Formula & Symmetry & Functional & Result \\
\hline
In2Ga3AlN6 & Cm & PET-OMat-S (machine-learned potential) & shear modulus (VRH average) 87.02 GPa; E$_{Hill}$ 218.6 GPa; VRH Poisson's ratio 0.256; empirical Vickers hardness estimate 13.14 GPa; longitudinal sound velocity v$_{l}$ (polycrystalline) 6.695 km/s; shear sound speed (polycrystalline) 3.834 km/s \\
In3PAs2 & P3m1 & PBE & ρ$_{calc}$ 5.091 g/cm^3; average distance from each atom to its closest neighbor 2.629 Å; a-axis length 4.321 Å; c-axis lattice parameter 10.59 Å; mean In-site bond distance (CN = 4) 2.647 Å \\